Calculations on an O atom (bonded to 1 In and 2 Ga; 3.31 Å from the defect) at interstitial H (charge -1; as a hydroxyl; nearest metals Ga at 2.3 Å, Ga at 2.6 Å, In at 2.9 Å, Ga at 2.9 Å and Zn at 3.0 Å) in melt-quenched amorphous InGaZnO4 (quench rate 270 K/ps) with r2SCAN (remark: not checked against measurements; a learned potential made the glass; metals trap two of the electrons, and in HSE06 such forms are almost never as stable as charge +1; includes a lasting rearrangement of the glass; without the cell's charged background, about 0.2 eV higher per unit of positive charge; with the core hole its sign may differ) yield an initial-state chemical shift of the O 1s binding energy from its mean in the defect-free film of -0.03 eV and a ΔEB(O 1s, initial state) with respect to the same site in the defect-free cell of -0.16 eV.